Computed values

PBEsol ΔSCF on r2SCAN+rVV10 geometries run on bare In0.5Ga0.5As(110), surface In atom (bonded to 3 As, and to 2 O of the adsorbate; 2.4 Å below the adsorbate-free surface's top heavy atom) beside intact adsorbed RuO4, coverage 0.69 per nm² (remark: its lab check passed, but had no case like this; the alloy is an ordered stand-in; a bond of the surface opens) finished: EB(In 3d5/2) − EB(substrate In 3d5/2) = -0.02 eV
HSE06 ΔSCF on r2SCAN+rVV10 geometries run on surface-hydroxylated bixbyite-structured In2O3(111) bearing 3.4 bridge-bonded OH per nm², surface In atom (bonded to 5 O, and to O of the adsorbate; 1.4 Å below the adsorbate-free surface's top heavy atom; one of 2 alike) beside the adsorbed product of the step OH* + MeOH → OMe* + H2O, surface concentration Γ = 0.56 nm⁻² (remark: the product may have lower forms) finished: EB(In 3d5/2) − EB(substrate In 3d5/2) = 0.20 eV